Relaxed structures from a DFT study of B on Si's site next to Se on Si's site in Si (Fd-3m)

They can include metastable forms and reference structures, such as a clean host or a free molecule. Learned potentials proposed many of the starting structures, and made any amorphous part.

A periodic cell (BSeSi254, net moment 1 μB), relaxed in DD-r2SCAN (8.5% exact exchange):
256
Lattice="-10.8755 10.8755 10.8755 10.8755 -10.8755 10.8755 10.8755 10.8755 -10.8755" pbc="T T T"
Si 9.515 9.515 -9.516
Si 8.156 10.875 -8.155
Si 6.796 9.515 -6.795
Si 12.23 9.515 -6.798
Si 10.872 5.438 -5.435
Si 8.155 8.155 -5.435
Si 13.592 8.157 -5.439
Si 5.443 10.876 -5.431
Si 9.51 4.077 -4.079
Si 14.955 4.08 -4.077
Si 6.794 6.793 -4.08
Si 12.233 6.801 -4.076
Si 4.078 9.516 -4.077
Si 9.515 9.518 -4.075
Si 6.806 12.235 -4.067
Si 4.076 14.957 -4.077
Si 10.872 2.721 -2.719
Si 8.156 5.439 -2.718
Si 13.59 5.441 -2.715
Si 5.439 8.156 -2.719
Si 10.876 8.158 -2.713
Si 2.719 10.877 -2.718
Si 8.173 10.878 -2.7
Si 5.439 13.597 -2.717
Si 14.953 1.358 -1.359
Si 1.36 4.077 -1.361
Si 6.794 4.077 -1.363
Si 12.233 4.081 -1.355
Si 17.676 4.073 -1.363
Si 4.078 6.79 -1.366
Si 9.513 6.8 -1.356
Si 1.36 9.516 -1.359
Si 6.798 9.516 -1.358
Si 4.078 12.237 -1.359
Si 13.526 8.097 -0.059
Si 0 -0.001 -0.001
Si 5.436 0.001 -0.001
Si 2.72 2.718 -0.001
Si 8.155 2.721 -0.001
Si 13.592 2.717 0.001
Si 19.033 2.716 0
Si 0.003 5.437 0
Si 5.439 5.438 -0.001
Si 10.876 5.444 0.001
Si 16.314 5.426 -0.001
Si 2.72 8.153 -0.003
Si 8.158 8.161 0.005
Si 0.001 10.877 0.001
Si 5.438 10.877 0.001
Si 2.717 13.601 -0.006
Si 9.515 -1.36 1.359
Si 1.359 1.36 1.359
Si 6.796 1.361 1.359
Si 12.23 1.358 1.359
Si 17.672 1.358 1.36
Si 4.078 4.079 1.359
Si 9.515 4.081 1.361
Si 14.95 4.075 1.362
Si 1.36 6.798 1.36
Si 6.798 6.799 1.36
Si 12.219 6.802 1.385
Si -1.357 9.519 1.362
Si 4.079 9.514 1.358
Si 9.523 9.517 1.361
Si 1.36 12.239 1.359
Si 6.8 12.233 1.361
Si -1.363 14.955 1.361
Si 4.078 14.955 1.359
Si 1.357 17.673 1.359
Si 10.876 -2.72 2.718
Si 16.312 -2.72 2.72
Si 2.719 -0.001 2.718
Si 8.156 0.001 2.718
Si 13.594 -0.001 2.719
Si -0.001 2.72 2.72
Si 5.443 2.726 2.72
Si 10.873 2.72 2.72
Si 16.312 2.717 2.721
Si -2.723 5.441 2.723
Si 2.719 5.438 2.72
Si 13.592 5.437 2.721
Si 8.173 5.457 2.722
Si 0.001 8.157 2.721
Si 5.438 8.157 2.72
Si 10.918 8.219 2.74
Si -2.718 10.877 2.721
Si 2.719 10.875 2.719
Si 8.163 10.878 2.721
Si -0.002 13.596 2.72
Si 5.438 13.594 2.718
Si 2.717 16.314 2.718
Si -0.007 19.026 2.72
Si 4.078 -4.078 4.077
Si 6.796 -1.359 4.077
Si 12.234 -1.36 4.079
Si -1.362 1.361 4.079
Si 4.079 1.364 4.077
Si 9.514 1.36 4.08
Si 14.954 1.358 4.083
Si 1.357 4.08 4.079
Si 6.806 4.089 4.079
Si 12.231 4.079 4.082
Si -1.363 6.801 4.08
Si 4.078 6.798 4.08
Si 9.544 6.827 4.074
Si 14.928 6.802 4.093
Si -4.083 9.542 4.093
Si 1.36 9.515 4.083
Si 6.8 9.517 4.077
Si -1.361 12.238 4.082
Si 4.079 12.235 4.079
Si 1.358 14.956 4.08
Si -1.371 17.663 4.079
Si 10.875 -5.438 5.437
Si 8.157 -2.719 5.435
Si 13.595 -2.72 5.437
Si -0.002 0 5.439
Si 5.437 0.002 5.436
Si 10.874 0.001 5.439
Si -2.72 2.721 5.441
Si 2.718 2.72 5.439
Si 8.156 2.722 5.44
Si 13.593 2.72 5.439
Si -5.44 5.444 5.437
Si -0.003 5.438 5.441
Si 5.439 5.439 5.44
Si 10.877 5.448 5.436
Si -2.725 8.158 5.437
Si 2.717 8.151 5.445
Si 8.162 8.16 5.437
Si -0.002 10.876 5.439
Si 5.438 10.874 5.437
Si -2.73 13.593 5.436
Si 2.718 13.595 5.439
Si 9.516 -6.798 6.797
Si 6.8 -4.082 6.792
Si 12.236 -4.08 6.796
Si 4.075 -1.357 6.794
Si 9.514 -1.361 6.799
Si 1.356 1.362 6.798
Si 6.793 1.36 6.8
Si 12.233 1.36 6.799
Si -1.359 4.077 6.803
Si 4.076 4.079 6.8
Si 9.517 4.084 6.796
Si -4.082 6.8 6.8
Si 1.359 6.788 6.808
Si 6.801 6.8 6.796
Si 12.239 6.827 6.769
Si -1.363 9.518 6.798
Si 4.078 9.515 6.798
Si 9.536 9.521 6.777
Si -4.109 12.23 6.769
Si 1.358 12.236 6.799
Si 6.799 12.234 6.796
Si 13.596 -5.45 8.145
Si 5.439 -2.72 8.145
Si 13.591 5.457 8.14
Si -2.738 10.878 8.14
Si 8.168 10.874 8.145
Si 10.875 -8.157 8.157
Si 8.157 -5.439 8.156
Si 10.878 -2.719 8.156
Si 2.716 0.002 8.156
Si 8.152 0.004 8.161
Si 0.001 2.717 8.167
Si 5.436 2.718 8.163
Si 10.873 2.722 8.157
Si -2.72 5.439 8.157
Si 2.715 5.421 8.176
Si 8.155 5.438 8.158
Si -5.443 8.161 8.155
Si -0.003 8.155 8.158
Si 5.438 8.155 8.157
Si 10.876 8.16 8.151
Si 2.717 10.875 8.157
Si -5.442 13.593 8.151
Si 5.437 13.591 8.156
Si 4.097 -4.081 9.514
Si 9.521 -4.082 9.513
Si 6.799 -1.379 9.514
Si 1.344 -1.334 9.521
Si -1.332 1.355 9.547
Si 4.052 1.374 9.521
Si 9.513 1.36 9.52
Si -4.075 4.077 9.519
Si 1.363 4.05 9.547
Si 6.794 4.081 9.519
Si 12.234 4.089 9.507
Si -6.798 6.799 9.515
Si -1.358 6.793 9.519
Si 4.078 6.796 9.518
Si 9.517 6.8 9.512
Si -4.08 9.516 9.515
Si 1.357 9.515 9.517
Si 6.804 9.516 9.509
Si -6.799 12.233 9.513
Si -1.371 12.235 9.507
Si 5.497 0.068 10.816
Si 8.167 -2.72 10.874
Si 0.042 0.021 10.938
Si -2.713 2.718 10.879
Si 2.697 2.676 10.938
Si 8.15 2.718 10.877
Si -5.437 5.438 10.874
Si 0.001 5.431 10.879
Si 5.433 5.436 10.88
Si 10.873 5.439 10.874
Si -8.158 8.157 10.875
Si -2.719 8.156 10.874
Si 2.717 8.156 10.877
Si 8.156 8.155 10.875
Si -0.007 10.876 10.87
Si 5.441 10.873 10.872
Si 9.514 -6.796 12.234
Si 6.799 -4.081 12.215
Si -1.339 4.057 12.24
Si 4.077 4.071 12.236
Si -4.072 6.79 12.235
Si 1.36 6.794 12.237
Si 6.795 6.796 12.235
Si -6.796 9.514 12.234
Si 4.079 9.515 12.234
Se 3.984 -1.266 12.329
Si 6.792 1.374 12.261
Si 1.475 1.243 12.389
Si 0.031 2.687 13.595
Si 5.375 2.676 13.616
Si -2.707 5.426 13.593
Si 2.716 5.431 13.597
Si 8.137 5.421 13.598
Si -5.435 8.153 13.593
Si 5.497 -2.779 13.662
B 2.577 0.142 13.736
Si 1.475 -1.206 14.838
Si 3.924 1.243 14.838
Si 6.766 4.05 14.95
Si 6.793 -6.795 14.955
Si -1.354 1.363 14.958
Si -4.077 4.077 14.953
Si 1.355 4.072 14.958
Si -1.359 6.795 14.953
Si 4.076 6.794 14.953
Si 2.697 -2.657 16.271
Si 0.031 0 16.282
Si 5.375 0.021 16.271
Si -2.719 2.718 16.313
Si 2.718 2.687 16.282
Si -5.438 5.437 16.31
Si 5.434 5.431 16.312
Si 4.077 -1.359 17.665
Si 1.355 1.363 17.667
Si 4.073 4.057 17.652
Si 2.716 0.002 19.025
Si 1.36 -1.358 20.388
Si -1.359 1.358 20.39

A periodic cell (BSeSi254, charge +1), relaxed in r2SCAN:
256
Lattice="-10.8885 10.8885 10.8885 10.8885 -10.8885 10.8885 10.8885 10.8885 -10.8885" pbc="T T T"
Si 9.525 9.527 -9.527
Si 8.165 10.886 -8.164
Si 6.806 9.527 -6.801
Si 12.243 9.527 -6.808
Si 10.882 5.443 -5.444
Si 8.166 8.163 -5.439
Si 13.606 8.166 -5.45
Si 5.45 10.888 -5.436
Si 10.886 10.888 -5.444
Si 9.521 4.082 -4.084
Si 14.974 4.087 -4.079
Si 6.801 6.802 -4.084
Si 12.247 6.809 -4.084
Si 4.083 9.527 -4.082
Si 9.529 9.531 -4.077
Si 6.813 12.249 -4.072
Si 10.882 2.722 -2.723
Si 8.163 5.443 -2.722
Si 13.599 5.447 -2.719
Si 5.443 8.165 -2.722
Si 10.889 8.161 -2.715
Si 2.723 10.89 -2.722
Si 8.181 10.89 -2.702
Si 5.446 13.616 -2.723
Si 4.081 1.36 -1.362
Si 1.362 4.082 -1.362
Si 6.801 4.082 -1.364
Si 12.247 4.081 -1.357
Si 17.699 4.074 -1.367
Si 4.082 6.797 -1.369
Si 9.52 6.808 -1.358
Si 1.363 9.528 -1.361
Si 6.803 9.528 -1.36
Si 4.083 12.253 -1.362
Si 13.557 8.116 -0.05
Si -0.001 -0.001 0.001
Si 5.443 0.002 0
Si 2.722 2.722 0.001
Si 8.166 2.727 -0.003
Si 13.606 2.716 0
Si 19.054 2.717 0.002
Si 0.004 5.443 0.002
Si 5.443 5.443 -0.001
Si 16.332 5.423 0
Si 10.889 5.451 -0.005
Si 2.724 8.162 -0.004
Si 8.162 8.169 0.003
Si 0.005 10.892 0
Si 5.443 10.89 0
Si 2.721 13.618 -0.006
Si 2.719 19.055 0
Si 4.083 -1.362 1.361
Si 9.525 -1.362 1.361
Si 14.972 -1.362 1.36
Si 1.358 1.363 1.361
Si 6.806 1.365 1.361
Si 12.243 1.358 1.361
Si 17.693 1.358 1.362
Si 4.083 4.084 1.361
Si 9.529 4.089 1.365
Si 14.968 4.072 1.364
Si 1.363 6.805 1.362
Si 6.803 6.806 1.362
Si 12.234 6.81 1.396
Si -1.351 9.53 1.364
Si 4.083 9.526 1.36
Si 9.525 9.528 1.362
Si 6.805 12.249 1.363
Si 1.363 12.255 1.361
Si 4.082 14.972 1.361
Si 1.356 17.692 1.361
Si 10.888 -2.722 2.722
Si 16.332 -2.722 2.725
Si 2.721 0 2.721
Si 8.165 0.002 2.721
Si 13.609 -0.001 2.723
Si -0.004 2.725 2.725
Si 5.45 2.73 2.722
Si 10.886 2.722 2.722
Si 16.332 2.716 2.726
Si -2.726 5.447 2.733
Si 2.723 5.444 2.724
Si 13.609 5.434 2.723
Si 8.181 5.464 2.725
Si 0.005 8.166 2.726
Si 5.443 8.166 2.725
Si 10.921 8.231 2.741
Si -2.713 10.889 2.723
Si 2.722 10.889 2.723
Si 8.167 10.892 2.726
Si -0.001 13.612 2.722
Si 5.443 13.61 2.722
Si 2.719 16.332 2.721
Si -0.009 19.048 2.722
Si 14.969 -4.084 4.083
Si 6.804 -1.361 4.08
Si 12.246 -1.362 4.086
Si -1.364 1.362 4.084
Si 4.083 1.366 4.08
Si 9.524 1.361 4.085
Si 14.971 1.358 4.089
Si 1.359 4.085 4.084
Si 6.813 4.094 4.083
Si 12.243 4.081 4.089
Si 17.689 4.081 4.085
Si -1.36 6.809 4.085
Si 4.083 6.804 4.088
Si 9.552 6.834 4.081
Si 14.936 6.81 4.098
Si 1.363 9.527 4.089
Si 6.805 9.529 4.083
Si -4.089 9.562 4.098
Si -1.36 12.255 4.089
Si 4.083 12.252 4.086
Si 1.359 14.974 4.085
Si -1.373 17.685 4.083
Si 10.886 -5.442 5.446
Si 8.166 -2.721 5.44
Si 13.61 -2.722 5.445
Si 5.444 0.003 5.439
Si 10.884 0.002 5.448
Si -2.722 2.722 5.45
Si 2.721 2.723 5.445
Si 8.167 2.727 5.445
Si 13.61 2.722 5.446
Si -0.001 5.443 5.45
Si 5.446 5.443 5.45
Si -5.44 5.451 5.443
Si 10.889 5.454 5.444
Si -2.73 8.161 5.443
Si 8.171 8.171 5.443
Si -0.001 10.888 5.446
Si 5.443 10.887 5.445
Si -2.733 13.609 5.443
Si 2.719 13.613 5.448
Si 8.163 13.612 5.446
Si 5.442 16.332 5.44
Si 2.721 8.16 5.452
Si 6.811 -4.09 6.797
Si 12.25 -4.085 6.804
Si 4.079 -1.358 6.795
Si 9.523 -1.365 6.809
Si 1.355 1.366 6.804
Si 6.801 1.363 6.804
Si 12.247 1.362 6.808
Si -1.361 4.082 6.811
Si 4.079 4.081 6.812
Si 9.527 4.088 6.805
Si 14.967 4.089 6.803
Si -4.087 6.808 6.812
Si 1.36 6.796 6.817
Si 6.808 6.808 6.804
Si 12.251 6.834 6.78
Si -6.807 9.528 6.807
Si -1.368 9.531 6.803
Si 4.082 9.527 6.807
Si 9.548 9.531 6.784
Si -4.113 12.247 6.78
Si 6.805 12.247 6.804
Si 1.359 12.251 6.808
Si 5.444 -2.723 8.145
Si 10.886 -8.165 8.17
Si 13.61 -5.458 8.154
Si 8.167 -5.446 8.165
Si 10.892 -2.721 8.166
Si 2.721 0 8.157
Si 8.163 0.01 8.17
Si 0 2.721 8.176
Si 5.448 2.721 8.174
Si 10.887 2.727 8.165
Si -2.722 5.443 8.169
Si 2.719 5.429 8.187
Si 8.166 5.447 8.166
Si 13.607 5.464 8.151
Si -5.448 8.169 8.17
Si -0.006 8.163 8.166
Si 5.445 8.166 8.166
Si 10.889 8.171 8.161
Si -2.743 10.89 8.151
Si 2.719 10.886 8.167
Si 8.179 10.888 8.154
Si -5.45 13.609 8.161
Si 5.442 13.606 8.166
Si 4.113 -4.089 9.522
Si 9.535 -4.09 9.521
Si 6.81 -1.392 9.522
Si 1.346 -1.327 9.532
Si 4.048 1.375 9.532
Si 9.528 1.363 9.531
Si -4.081 4.082 9.531
Si 6.802 4.089 9.53
Si 12.249 4.094 9.519
Si -6.807 6.806 9.529
Si -1.361 6.802 9.531
Si 4.082 6.806 9.529
Si 9.528 6.808 9.524
Si -9.528 9.529 9.527
Si -4.085 9.528 9.529
Si 1.356 9.527 9.526
Si 6.812 9.528 9.52
Si -1.373 12.249 9.519
Si 4.082 12.246 9.528
Si -1.336 1.359 9.556
Si 1.362 4.057 9.556
Si 5.494 0.053 10.838
Si 8.187 -2.723 10.888
Si -2.718 2.72 10.893
Si 8.158 2.721 10.884
Si -5.444 5.443 10.889
Si 0.001 5.439 10.893
Si 5.44 5.447 10.892
Si 10.882 5.443 10.886
Si -2.722 8.165 10.889
Si 2.719 8.166 10.889
Si 8.166 8.166 10.887
Si -0.009 10.888 10.882
Si 5.447 10.886 10.885
Si 0.033 0.018 10.953
Si 2.703 2.688 10.953
Si 9.523 -6.802 12.246
Si 6.81 -4.089 12.219
Se 4.006 -1.285 12.326
Si 6.8 1.375 12.284
Si -1.34 4.061 12.254
Si 4.081 4.084 12.251
Si 9.52 4.081 12.253
Si -4.076 6.797 12.25
Si 1.361 6.804 12.251
Si 6.803 6.806 12.25
Si 1.472 1.249 12.393
Si 0.028 2.693 13.619
Si 5.379 2.688 13.629
Si -2.71 5.431 13.611
Si 2.718 5.442 13.614
Si 8.145 5.429 13.613
Si -5.441 8.162 13.608
Si 5.494 -2.773 13.664
B 2.573 0.148 13.759
Si 1.471 -1.218 14.861
Si 3.939 1.249 14.861
Si -1.361 1.366 14.977
Si -4.083 4.082 14.97
Si 1.355 4.082 14.977
Si 6.776 4.057 14.97
Si -6.807 6.805 14.969
Si -1.361 6.804 14.97
Si 2.703 -2.658 16.299
Si 0.028 0.008 16.304
Si 5.379 0.018 16.299
Si 2.713 2.693 16.304
Si 5.439 5.439 16.331
Si 1.355 1.366 17.693
Si -1.361 4.082 17.693
Si 4.078 4.061 17.672
Si 2.718 0.003 19.053
Si -1.361 1.359 20.415

A periodic cell (BSeSi254, net moment 1 μB), relaxed in r2SCAN:
256
Lattice="-10.8885 10.8885 10.8885 10.8885 -10.8885 10.8885 10.8885 10.8885 -10.8885" pbc="T T T"
Si 9.526 9.527 -9.528
Si 8.166 10.888 -8.165
Si 6.805 9.527 -6.803
Si 12.245 9.527 -6.806
Si 10.885 5.444 -5.442
Si 8.165 8.165 -5.441
Si 13.608 8.167 -5.446
Si 5.45 10.889 -5.437
Si 14.973 4.084 -4.082
Si 6.802 6.801 -4.085
Si 12.248 6.809 -4.081
Si 4.083 9.527 -4.082
Si 9.526 9.529 -4.08
Si 6.814 12.249 -4.072
Si 4.081 14.975 -4.082
Si 10.885 2.724 -2.722
Si 8.165 5.445 -2.721
Si 13.606 5.447 -2.719
Si 5.445 8.165 -2.722
Si 10.889 8.167 -2.715
Si 2.722 10.89 -2.722
Si 8.182 10.892 -2.703
Si 5.445 13.613 -2.721
Si 14.971 1.36 -1.36
Si 1.362 4.082 -1.362
Si 6.802 4.081 -1.365
Si 12.248 4.085 -1.357
Si 17.697 4.077 -1.365
Si 4.083 6.799 -1.367
Si 9.524 6.808 -1.358
Si 1.362 9.528 -1.36
Si 6.806 9.528 -1.359
Si 4.083 12.251 -1.361
Si 13.545 8.104 -0.062
Si 5.443 0.001 -0.001
Si 2.723 2.721 -0.001
Si 8.165 2.725 -0.001
Si 13.608 2.72 0
Si 19.056 2.718 0
Si 0.003 5.443 0
Si 5.445 5.444 -0.001
Si 16.334 5.432 -0.002
Si 10.889 5.451 0.001
Si 2.724 8.163 -0.003
Si 8.167 8.171 0.005
Si 0.002 10.89 0
Si 5.445 10.89 0.001
Si 2.721 13.617 -0.006
Si 4.084 -1.363 1.36
Si 9.526 -1.362 1.361
Si 14.973 -1.362 1.36
Si 1.36 1.361 1.36
Si 6.805 1.363 1.361
Si 12.245 1.36 1.36
Si 17.693 1.36 1.361
Si 4.083 4.084 1.361
Si 9.526 4.087 1.363
Si 14.968 4.08 1.364
Si 1.362 6.806 1.361
Si 6.806 6.807 1.362
Si 12.235 6.811 1.387
Si -1.358 9.53 1.364
Si 4.083 9.526 1.36
Si 9.534 9.528 1.362
Si 6.808 12.248 1.363
Si 1.362 12.254 1.36
Si -1.365 14.972 1.363
Si 4.083 14.972 1.361
Si 1.359 17.694 1.361
Si 16.332 -2.723 2.724
Si 2.722 -0.001 2.722
Si 8.166 0.001 2.721
Si 13.611 -0.001 2.722
Si -0.001 2.723 2.723
Si 5.45 2.729 2.723
Si 10.887 2.723 2.723
Si 16.332 2.72 2.724
Si -2.725 5.447 2.726
Si 2.722 5.444 2.723
Si 13.608 5.443 2.724
Si 8.182 5.463 2.725
Si 0.001 8.167 2.724
Si 5.445 8.167 2.724
Si 10.931 8.229 2.743
Si -2.721 10.89 2.724
Si 2.722 10.888 2.722
Si 8.173 10.891 2.725
Si -0.002 13.612 2.723
Si 5.445 13.61 2.721
Si 2.72 16.333 2.721
Si -0.007 19.049 2.723
Si 4.082 -4.083 4.082
Si 6.804 -1.361 4.082
Si 12.249 -1.362 4.084
Si -1.363 1.362 4.084
Si 4.083 1.365 4.082
Si 9.525 1.362 4.085
Si 14.972 1.36 4.088
Si 1.359 4.085 4.084
Si 6.814 4.094 4.083
Si 12.246 4.084 4.086
Si -1.364 6.809 4.085
Si 4.083 6.805 4.085
Si 9.556 6.836 4.079
Si 14.946 6.811 4.097
Si 1.362 9.527 4.088
Si 6.808 9.529 4.082
Si -4.089 9.553 4.097
Si 4.084 12.25 4.084
Si -1.362 12.252 4.086
Si 1.36 14.973 4.085
Si -1.373 17.684 4.083
Si 10.888 -5.444 5.444
Si 8.167 -2.722 5.441
Si 13.612 -2.723 5.444
Si -0.002 0 5.445
Si 5.443 0.002 5.442
Si 10.887 0.001 5.445
Si -2.723 2.724 5.448
Si 2.721 2.723 5.445
Si 8.166 2.725 5.447
Si 13.61 2.723 5.446
Si -0.003 5.444 5.448
Si 5.445 5.445 5.447
Si 10.89 5.455 5.443
Si -2.729 8.167 5.443
Si 8.172 8.17 5.443
Si -0.002 10.889 5.446
Si 5.445 10.887 5.444
Si -2.733 13.609 5.443
Si 2.721 13.611 5.445
Si 5.443 16.331 5.441
Si 2.721 8.16 5.451
Si 9.528 -6.806 6.805
Si 6.809 -4.087 6.799
Si 12.25 -4.085 6.804
Si 4.08 -1.359 6.802
Si 9.526 -1.363 6.806
Si 1.357 1.364 6.806
Si 6.801 1.362 6.808
Si 12.248 1.362 6.807
Si -1.36 4.082 6.811
Si 4.081 4.084 6.809
Si 9.528 4.089 6.804
Si -4.087 6.808 6.808
Si 1.361 6.796 6.817
Si 6.809 6.808 6.804
Si 12.254 6.836 6.777
Si -1.365 9.529 6.806
Si 4.083 9.527 6.806
Si 9.546 9.532 6.786
Si -4.114 12.245 6.777
Si 6.806 12.248 6.804
Si 1.36 12.251 6.807
Si -1.367 14.97 6.804
Si 13.607 5.463 8.15
Si -2.742 10.892 8.15
Si 10.888 -8.167 8.167
Si 13.612 -5.456 8.155
Si 8.167 -5.446 8.165
Si 5.446 -2.724 8.154
Si 10.892 -2.722 8.165
Si 2.72 0.002 8.165
Si 8.163 0.004 8.169
Si 0.001 2.72 8.177
Si 5.443 2.721 8.173
Si 10.886 2.725 8.167
Si -2.724 5.445 8.167
Si 2.718 5.428 8.186
Si 8.165 5.445 8.167
Si -5.449 8.171 8.165
Si -0.003 8.165 8.168
Si 5.445 8.165 8.166
Si 10.889 8.17 8.16
Si 2.72 10.888 8.167
Si 8.177 10.886 8.155
Si -5.448 13.609 8.16
Si 5.443 13.607 8.165
Si 4.104 -4.088 9.523
Si 9.533 -4.087 9.524
Si 6.809 -1.382 9.523
Si 1.347 -1.336 9.533
Si 4.057 1.375 9.533
Si 9.524 1.362 9.531
Si -4.08 4.081 9.53
Si 6.802 4.086 9.531
Si 12.249 4.094 9.518
Si -6.806 6.807 9.526
Si -1.36 6.801 9.53
Si 4.082 6.804 9.529
Si 9.529 6.808 9.524
Si -4.085 9.528 9.526
Si 1.359 9.527 9.528
Si 6.811 9.527 9.521
Si -6.807 12.248 9.524
Si -1.373 12.249 9.518
Si -1.333 1.356 9.558
Si 1.365 4.054 9.558
Si 5.506 0.065 10.827
Si 8.178 -2.724 10.887
Si -2.716 2.721 10.892
Si 8.159 2.721 10.89
Si -5.444 5.444 10.887
Si 0.001 5.438 10.892
Si 5.439 5.443 10.893
Si 10.885 5.445 10.887
Si -8.168 8.167 10.888
Si -2.723 8.165 10.887
Si 2.72 8.165 10.889
Si 8.166 8.165 10.888
Si -10.888 10.887 10.888
Si -0.007 10.889 10.883
Si 5.447 10.886 10.885
Si 0.043 0.021 10.952
Si 2.701 2.679 10.952
Si 9.526 -6.805 12.248
Si 6.809 -4.088 12.229
Si -4.077 6.799 12.25
Si 6.803 6.804 12.25
Se 3.994 -1.273 12.338
Si 6.799 1.375 12.275
Si -1.342 4.064 12.255
Si 4.082 4.076 12.251
Si 1.362 6.802 12.251
Si 1.474 1.247 12.406
Si 0.028 2.693 13.612
Si 5.381 2.679 13.632
Si -2.711 5.433 13.609
Si 2.719 5.437 13.613
Si 8.146 5.428 13.614
Si -5.442 8.163 13.609
Si 0 8.165 13.609
Si 5.506 -2.784 13.676
B 2.566 0.156 13.767
Si 1.474 -1.205 14.858
Si 3.927 1.247 14.858
Si 6.801 -6.803 14.973
Si -1.356 1.365 14.976
Si -4.082 4.082 14.97
Si 1.356 4.078 14.976
Si 6.774 4.054 14.967
Si -1.36 6.804 14.97
Si 4.081 6.802 14.97
Si 5.443 -5.438 16.332
Si 2.701 -2.659 16.289
Si 0.028 0.001 16.304
Si 5.381 0.021 16.289
Si -2.723 2.722 16.333
Si 2.72 2.693 16.304
Si 5.44 5.438 16.332
Si 4.082 -1.36 17.687
Si 1.356 1.365 17.689
Si 4.078 4.064 17.675
Si 2.719 0.002 19.048
Si 1.362 -1.36 20.413
Si -1.36 1.36 20.414
